Q: What does PBEsol give for CdZn3SeTe3 in Amm2?
A: The volume is 27.9 Å³/atom.

Q: What does r2SCAN give for ordered Mg0.75Hg0.25Te in Cmmm?
A: The density of states within about 0.2 eV of the Fermi level is 0.220 states/eV per atom.

Q: What does PBEsol give for RbKCdO2 in I4mm?
A: The hole mass (harmonic mean over directions) is 1.971 m_e, the shear modulus (Hill average) is 12.83 GPa, the Young's modulus (Hill average) is 33.64 GPa, the elastic constant C11 is 39.01 GPa and the elastic constant C12 is 16.25 GPa.

Q: What does LDA give for Ca2AlN4 in I4/mmm?
A: The density of states within about 0.2 eV of the Fermi level is 0.861 states/eV per atom.